DFT-HSE06 gives the (11-20) surface of MnCu3Al6 (space group P3m1) (4.1 Å film) (remark: doubtful: it includes the strain energy of another functional's geometry) a surface energy of 1.05 J/m².
DFT-r2SCAN predicts that a neutral tantalum vacancy (V_{Ta}) in La₂O₅Se₂Ta₂ (space group I4/mmm, #139) (calculated in a cell of 33 atoms) has a mean outward shift of the defect site's first shell of neighbours of 0.220 Å and a largest shift of a host atom of 0.317 Å.